Q: What does DFT-PBEsol give for TiNiSi₂ in Pmmn (remark: without LO-TO splitting)?
A: The maximum zone-center phonon frequency (no LO-TO splitting) is 439 cm^-1.